Task: estimate the r2SCAN+SOC result for conduction electrons in stibioclaudetite (SbAsO3).
Answer: maximum power factor divided by relaxation time at 300 K 8.7 ×10¹⁰ W/(m K² s), maximum power factor divided by relaxation time at 600 K 19 ×10¹⁰ W/(m K² s) and maximum power factor divided by relaxation time at 900 K 27 ×10¹⁰ W/(m K² s)